DFT results

With HSE06 hybrid DFT, we obtain for cubic ZrSnNi4 in F-43m (at 2.5 GPa) a computed VBM–CBM gap of 0.00 eV.